DFT results

orthorhombic AlSi3Sr2 in Imm2, no. 44 / r2SCAN / per-atom electron population of the occupied Al(3p) states 2.5 / mean energy of the filled aluminum 3p states measured from the Fermi level -2.81 eV / per-atom electron population of the occupied Si(3p) states 3.3 / mean energy of the filled silicon 3p states measured from the Fermi level -2.92 eV